Formula & Symmetry & lab value & Theory & E_f [eV atom⁻¹] \\
\hline
NaRuWO₆ & P2₁/m & - & r2SCAN+rVV10 & -1.84 \\
Sr2MnSbO6 & C2/m & - & r2SCAN & -2.48 \\
CaSnO3 & Pnma & - & r2SCAN+rVV10 & -2.58 \\
matlockite-type CaIF & P4/nmm & - & HSE06+D3 & -3.01 \\
Pb₂HgCl₆ & P1̄ & - & r2SCAN+rVV10 & -1.24 \\
Mn₃Pd₂F₁₀ & P4₂/mnm & - & r2SCAN+U & -2.34 \\
KHCO₃ & P1 & - & PBE0 & -1.57 \\
triclinic CaGe₂O₅ & - & - & r2SCAN & -2.28 \\
Cs2AlVF6 & I4/mmm & - & r2SCAN & -3.10 \\
BeCr₂Se₄ & Fd3̄m & - & r2SCAN & -0.86 \\
FeCr₂Cl₆ & Pnnm & - & r2SCAN+U+rVV10 & -1.29 \\
CsRbO & P-62m & - & r2SCAN+rVV10 & -1.13 \\
MnF₃ & P6₃22 & MnF3 (C2/c): formation enthalpy -261 kcal/mol (298.15 K) & r2SCAN & -2.81 \\
MnFe₄Rh₂ & I4/mmm & - & r2SCAN & -0.20 \\
Fe₂Se₃ & Cmc2₁ & - & r2SCAN & -0.30 \\
Cr₃GeN & P4̄2₁m & - & r2SCAN & -0.32 \\
alpha-SnSe & - & formation enthalpy -88.7 kJ/mol (298.15 K) & PBE & -0.43 \\
Mg₂TeO₅ & C2/c & - & r2SCAN & -2.12 \\
Ba₂LaSbO₆ & C2/m & - & PBE & -2.59 \\
Fe₂CoGa & P4̄3m & - & PBE & -0.15 \\
CoNi2 & Pnma & - & r2SCAN & -0.01 \\
In₂TiBr₆ & P3̄1m & - & r2SCAN+rVV10 & -1.05 \\
Li₂FeSiO₄ & I4̄ & - & r2SCAN+U & -2.46 \\
NpOCl₄ & I4/m & - & r2SCAN+rVV10 & -1.94 \\
Li2FeOSe & I4/mmm & - & r2SCAN & -1.41 \\
Ga₂AsP & P3m1 & - & HSE06 & -0.47 \\
IrCu & P6̄m2 & - & r2SCAN & 0.12 \\
ScO₂ & P4₂/mnm & - & PBE & -2.54 \\
Na3Ga2Sn2Bi & Cmcm & - & r2SCAN+rVV10 & -0.28 \\
Ta₅WSe₃ & Pmmn & - & r2SCAN+rVV10 & -0.48 \\
CsRbZrF₆ & P3m1 & - & r2SCAN & -3.68 \\
Li₂Fe₃SbO₈ & Cc & - & r2SCAN+U & -1.82 \\